Calculated properties

| Compound | Symmetry | Case | Method | Remark | Result |
|---|---|---|---|---|---|
| gas-phase ligand exchange via proton transfer ZrCl4 + CH3C(O)OH → Zr(CH3C(O)O)Cl3 + HCl | - | - | transition-state theory with Eckart tunneling on ωB97M-V//ωB97X-D3(BJ) | this method missed its lab check on rates | log₁₀ of the second-order rate constant (cm³ molecule⁻¹ s⁻¹) in the infinite-pressure limit at 100 °C -14.5; log₁₀ of the second-order rate constant (cm³ molecule⁻¹ s⁻¹) in the infinite-pressure limit at 200 °C -14.4; log₁₀ of the second-order rate constant (cm³ molecule⁻¹ s⁻¹) in the infinite-pressure limit at 300 °C -14.4; log₁₀ of the second-order rate constant (cm³ molecule⁻¹ s⁻¹) in the infinite-pressure limit at 400 °C -14.3 |
| WPt2 | Immm, No. 71 | - | r²SCAN + spin-orbit coupling | not checked against measurements | ballistic conductance per unit area across the (001) plane 0.444 ×10¹⁵ S/m²; ballistic conductance per unit area across the (100) plane 1.17 ×10¹⁵ S/m²; ballistic conductance per unit area across the (010) plane 0.702 ×10¹⁵ S/m²; ballistic conductance per unit area across the (110) plane 1.02 ×10¹⁵ S/m²; ballistic conductance per unit area across the (101) plane 1.12 ×10¹⁵ S/m²; ballistic conductance per unit area across the (011) plane 0.659 ×10¹⁵ S/m² |
| Ru(0001), with a quarter layer of O in hcp hollows (2×2) | - | band of the C-C stretch of CH bonded to two C and Ru (mixed with the bend of CH bonded to two C and Ru; the highest in wavenumber of 3 such; 3 modes per cell) at the reacting site after the step RuCp2 → C10H9Ru* + H* (RuCp2 dissociates at a C-H bond of a ring), lateral cell size 1.0 nm² | PBEsol | such values missed their lab check in r2SCAN+rVV10; the product may have lower forms | harmonic band position averaged over modes with intensities as weights 1357 cm⁻¹ |
| amorphous gallium zinc oxide with an atomic Ga:Zn ratio of 1:5 | - | Zn atom (bonded to 3 O; to 4 O without the defect; 3.60 Å from the defect) at an O vacancy (charge +2; the missing O was bonded to 5 Zn; nearest metals Zn at 2.3 Å, Zn at 2.3 Å, Zn at 2.4 Å, Zn at 2.6 Å and Zn at 2.7 Å) | HSE06 on r²SCAN geometries | such values missed their lab check; a learned potential made the glass; includes a lasting rearrangement of the glass | zinc-67 quadrupolar coupling C_Q 53.2 MHz |
| WOCl4* dissociation to WOCl3* + Cl* on the (112) face of Si-terminated tetragonal WSi2 carrying 3.2 N(CH3)2 per nm² | - | simulation cell of 1.24 nm² in the surface plane | rev-vdW-DF2 | this method missed its lab check on clean surfaces' barriers; the layer rearranges into a higher form than its reference, and a lower one may exist | activation energy (Ea) relative to the adsorbed reactant state 1.07 eV |
| wurtzite zinc monoxide | P6_3mc, No. 186 | indium-vacancy pair (In(Zn)–V(O)), μ_tot(q = +3) = 0 μB, μ_tot(q = +2) = 1 μB, q = +2 in a metastable atomic configuration | DD-r²SCAN | one charge is never the lowest (negative U); the pair isn't bound at some charges; one vibration describes it poorly; such barriers missed their lab check, and real ones can be far lower | classical hole trapping barrier from configuration-coordinate potential energy curves, defect charge +2 before capture 0.00 eV |
| bare Si(111), with adatoms and rest atoms (2×2) | - | Ga atom (in C2H6Ga; bonded to 2 C, and to Si of the surface) of reacted GaMe3 (split into C2H6Ga (on Si) and CH3 (on Si)), coverage 0.65 per nm² | r²SCAN ΔSCF on r²SCAN+rVV10 geometries | its lab check passed, but had no case like this; the real surface's full reconstruction is left out; its calibration, in a metal, may not carry over; other products may be lower | EB(Ga 2p3/2) (adsorbate-free surface E_vac = 0, calibrated to one experimental line) 1122.04 eV |
| (101)-oriented alpha-cristobalite SiO2 with a silanol number of 4.9 OH/nm2 (all single silanols) | - | reaction O-Zr(NMe2)2(OH)* + H2O → O-Zr(NMe2)(OH)2* + HNMe2 (co-reactant's ligand exchange; following O-H* + Zr(NMe2)4 → O-Zr(NMe2)3* + HNMe2 and then O-Zr(NMe2)3* + H2O → O-Zr(NMe2)2(OH)* + HNMe2; the grafted Zr is bonded to one O and one OH of the surface), periodic cell with a 1.63 nm² cross section | HSE06-D3(BJ)//r²SCAN+rVV10 | not checked against measurements | reactant Ead (negative for exothermic adsorption) -0.70 eV; overall reaction energy ΔE (isolated reactants → isolated products) -0.37 eV; E(separated products) − E(separated reactants) at the best site found -0.65 eV; pre-desorption reaction energy E_rxn (vs. separated reactants) -1.22 eV; energy cost of releasing the product molecule from the surface into the gas phase 0.85 eV |